DFT results

| crystal | symmetry | system | theory | result | expt. |
|---|---|---|---|---|---|
| GaAlAs2 | P3m1, No. 156 | (11-20) face, 10.0 Å thick layer | HSEsol | electron affinity 3.81 eV | - |
| SnGe7 | Amm2, No. 38 | tin-site aluminum (Al_{Sn}), site fraction 1/4 | r2SCAN | lattice constant a 4.071 Å; lattice constant b 8.165 Å; lattice constant c 11.56 Å; mean distance from the doped site to its 4 nearest neighbours 2.449 Å; change in volume per atom -1.343 % | - |
| Zr2Ni | I4/mcm, No. 140 | - | PBEsol | lattice constant a 6.423 Å; lattice constant c 5.148 Å; density 7.543 g/cm³; mean distance to the nearest neighbour 2.676 Å; shortest distance between two atoms 2.574 Å | a = 6.483, c = 5.267 Å (CuAl2 (C16) type, 298 K), density 7.234 g/cm³ (single crystal, 293 K) |
| rock salt SnSb | - | (001) face, 12.2 Å thick layer | PBEsol | work function 4.57 eV | - |